{"compound": "CaGeMn", "space_group": "Amm2, no. 38", "method": "r2SCAN", "calculated density [g/cm3]": 4.24, "energy relative to competing phases [meV atom⁻¹]": 98, "atomisation energy per atom [eV atom⁻¹]": 3.59, "density of states at the Fermi energy [per eV per atom]": 0.43}
{"compound": "As3BaNi3", "space_group": "Pm-3n, no. 223", "method": "r2SCAN", "calculated density [g/cm3]": 6.51, "energy relative to competing phases [meV atom⁻¹]": 65, "atomisation energy per atom [eV atom⁻¹]": 4.08, "density of states at the Fermi energy [per eV per atom]": 0.71}
{"compound": "FeLiMoO8Rb3", "space_group": "P3m1, no. 156", "method": "r²SCAN+U", "calculated density [g/cm3]": 3.73, "energy relative to competing phases [meV atom⁻¹]": 91}
{"compound": "KTlTe", "space_group": "P63/mmc", "method": "r2SCAN", "calculated density [g/cm3]": 5.84, "atomisation energy per atom [eV atom⁻¹]": 2.48}
{"compound": "L12 Pt3Zn", "space_group": "Pm-3m", "method": "PBE", "calculated density [g/cm3]": 17.82, "energy relative to competing phases [meV atom⁻¹]": 7, "atomisation energy per atom [eV atom⁻¹]": 4.75, "density of states at the Fermi energy [per eV per atom]": 0.99}
{"compound": "Rb2Ag2F9", "space_group": "Cm", "method": "r2SCAN", "calculated density [g/cm3]": 3.96, "energy relative to competing phases [meV atom⁻¹]": 56, "atomisation energy per atom [eV atom⁻¹]": 2.90}
{"compound": "K5Mo3O31Re8", "space_group": "Amm2, no. 38", "method": "r2SCAN", "calculated density [g/cm3]": 7.08, "energy relative to competing phases [meV atom⁻¹]": 48, "atomisation energy per atom [eV atom⁻¹]": 5.54, "density of states at the Fermi energy [per eV per atom]": 0.22}
{"compound": "Li2O6SiTe", "space_group": "C222_1, no. 20", "method": "r²SCAN+rVV10", "calculated density [g/cm3]": 4.43, "atomisation energy per atom [eV atom⁻¹]": 4.87}
{"compound": "CoSnBr5F", "space_group": "P21", "method": "r²SCAN+U", "calculated density [g/cm3]": 4.19, "energy relative to competing phases [meV atom⁻¹]": 30}
{"compound": "Cd2NiOsO6", "space_group": "P21/c", "method": "r2SCAN", "calculated density [g/cm3]": 8.50, "atomisation energy per atom [eV atom⁻¹]": 4.37, "density of states at the Fermi energy [per eV per atom]": 0.327}
{"compound": "O5Te2", "space_group": "P2_1, no. 4", "lab value": "density 5.69 g/cm³", "method": "r2SCAN", "calculated density [g/cm3]": 5.58, "energy relative to competing phases [meV atom⁻¹]": -7, "atomisation energy per atom [eV atom⁻¹]": 3.68}
{"compound": "Al(OH)F2·H2O", "space_group": "Cmc2_1, no. 36", "method": "r²SCAN+rVV10", "calculated density [g/cm3]": 2.51, "energy relative to competing phases [meV atom⁻¹]": 12, "atomisation energy per atom [eV atom⁻¹]": 4.54}
{"compound": "AlInMn4Mo2", "space_group": "R-3m, no. 166", "method": "r2SCAN", "calculated density [g/cm3]": 7.49, "energy relative to competing phases [meV atom⁻¹]": 103, "atomisation energy per atom [eV atom⁻¹]": 3.80, "density of states at the Fermi energy [per eV per atom]": 0.50}
{"compound": "Ba2PdO2Cl2", "space_group": "I4/mmm", "method": "r2SCAN", "calculated density [g/cm3]": 5.53, "atomisation energy per atom [eV atom⁻¹]": 4.62}
{"compound": "Mn2S4Sn", "space_group": "Cmmm, no. 65", "lab value": "Mn2S4Sn (tetragonal): density 4.15 g/cm³ (calculated from X-ray cell)", "method": "r2SCAN", "calculated density [g/cm3]": 4.21, "energy relative to competing phases [meV atom⁻¹]": -7, "atomisation energy per atom [eV atom⁻¹]": 3.91}
{"compound": "Al5Ta2W8", "space_group": "Cmmm, no. 65", "method": "PBE", "calculated density [g/cm3]": 13.84, "energy relative to competing phases [meV atom⁻¹]": 67, "atomisation energy per atom [eV atom⁻¹]": 6.79, "density of states at the Fermi energy [per eV per atom]": 0.69}